According to r²SCAN+rVV10, Ta2FeCoSiSb in #31 has a ΔE_f of -0.38 eV/atom.